Computed values

| crystal | space group | case | functional | electron work function [eV] |
|---|---|---|---|---|
| monoclinic Sr₂AgAl | P2₁/m, No. 11 | (010) slab, 9.3 Å thick | HSE06 hybrid DFT | 2.83 |
| Pt3Sn4 | C2/m | (001) surface, 10.8 Å film | HSE06 hybrid DFT | 4.58 |